PET-OMat-S+D3(BJ) (machine-learned potential) predicts that the rubidium silver indium bromide RbAgIn2Br8 in P-1 has a Hill shear modulus of 8.74 GPa, a VRH Young's modulus of 23.23 GPa, a max. Γ phonon freq. (computed cell) of 216.9 cm-1, a VRH Poisson's ratio of 0.329, an isotropic aggregate VP of 2.685 km s⁻¹ and an aggregate shear-wave velocity VS of 1.356 km s⁻¹. MACE-MPA-0+D3(BJ) (machine-learned potential) predicts that the tungsten molybdenum sulfide W4MoS10 in Cm has a Hill shear modulus of 39.21 GPa and a VRH Young's modulus of 97.02 GPa. SevenNet-0 (machine-learned potential) gives FeCo4 in C2/m a Hill shear modulus of 60.52 GPa, a VRH Young's modulus of 163.8 GPa, a VRH Poisson's ratio of 0.354, an isotropic aggregate VP of 5.525 km s⁻¹, an aggregate shear-wave velocity VS of 2.629 km s⁻¹ and a Debye temperature from elastic constants of 395.2 K. PBEsol predicts that the indium gallium aluminum oxide InGaAl2O6 in R3 has a Hill shear modulus of 101.3 GPa, a VRH Young's modulus of 262.0 GPa, a max. Γ phonon freq. (computed cell) of 677.9 cm-1, a mixing energy relative to GaAlO3 and InAlO3 in the R32 structure of 3.945 meV/atom, a VRH Poisson's ratio of 0.293 and an isotropic aggregate VP of 7.820 km s⁻¹.